{"formula": "an isolated pair of neutral Cl and Ga atoms", "case": "lowest electronic state found, relative to the separate atoms", "xc": "scalar-relativistic r²SCAN", "remark": "not checked against measurements", "interaction energy at a separation of 0.2 Å [eV]": 9906.5, "interaction energy at a separation of 0.25 Å [eV]": 6137.2, "interaction energy at a separation of 0.3 Å [eV]": 3954.3, "interaction energy at a separation of 0.35 Å [eV]": 2668.5, "interaction energy at a separation of 0.4 Å [eV]": 1882.7, "interaction energy at a separation of 0.45 Å [eV]": 1378.4}
{"formula": "Cr–Sr pair (neutral atoms, isolated)", "case": "lowest-energy electronic solution found, vs. two non-interacting atoms", "xc": "scalar-relativistic Hartree-Fock", "remark": "not checked against measurements", "interaction energy at a separation of 2 Å [eV]": 4.874, "interaction energy at a separation of 2.2 Å [eV]": 2.996, "interaction energy at a separation of 2.4 Å [eV]": 1.919, "interaction energy at a separation of 2.6 Å [eV]": 1.251, "interaction energy at a separation of 2.8 Å [eV]": 0.744}
{"formula": "Rh–Cd pair (neutral atoms, isolated)", "case": "lowest-energy electronic solution found, vs. two non-interacting atoms", "xc": "scalar-relativistic MP2", "remark": "not checked against measurements", "interaction energy at a separation of 0.9 Å [eV]": 362.2, "interaction energy at a separation of 1 Å [eV]": 232.2, "interaction energy at a separation of 1.1 Å [eV]": 151.5, "interaction energy at a separation of 1.2 Å [eV]": 99.07, "interaction energy at a separation of 1.3 Å [eV]": 64.26, "interaction energy at a separation of 1.4 Å [eV]": 41.99}
{"formula": "an isolated pair of neutral Zn and Pb atoms", "case": "lowest electronic state found, relative to the separate atoms", "xc": "scalar-relativistic CCSD(T)", "remark": "not checked against measurements", "interaction energy at a separation of 0.8 Å [eV]": 531.5, "interaction energy at a separation of 0.9 Å [eV]": 331.3, "interaction energy at a separation of 1 Å [eV]": 209.6}